At the r2SCAN+rVV10 level, C17H12MnNO4 (P-1) shows an absolute value of eQV_zz/h at the manganese nucleus of 36.2 MHz and a highest nuclear quadrupole resonance frequency of manganese of 10.1 MHz.
According to r2SCAN meta-GGA, ScHf2Zr4Ti (P4/mmm) has an absolute value of eQV_zz/h at the zirconium nucleus of 9.48 MHz, a highest nuclear quadrupole resonance frequency of zirconium of 2.69 MHz, a principal EFG component Vzz at the Ti site of 0.72 ×10²¹ V/m², a (Vxx − Vyy)/Vzz at the Ti site of 0.00, an absolute value of eQV_zz/h at the titanium nucleus of 4.33 MHz and a highest nuclear quadrupole resonance frequency of titanium of 0.928 MHz.